{"formula": "Cd2SnGePSb3", "sg": "P1", "xc": "r2SCANh", "remark": "doubtful: it includes the strain energy of another functional's geometry", "Cd2Sn2PSb3–Cd2Ge2PSb3 mixing energy (C2 endmembers as reference) [meV atom⁻¹]": 3.287}